DD-PBE0 on HSE06 geometries predicts that C on O's site in wurtzite ZnO (space group P63mc) (charge +1, spin 3/2, about C3v symmetry, nucleus: Zn with 4 O at 1.96 to 1.99 Å, 3.81 Å from the atom with the most spin, mean of 6 alike) (remark: this charge is never the stable one; the isotropic part lacks core polarization) has an a_iso(⁶⁷Zn) of -0.78 MHz and a ⁶⁷Zn dipolar hyperfine coupling T (A∥ = a_iso + 2T) of 0.06 MHz.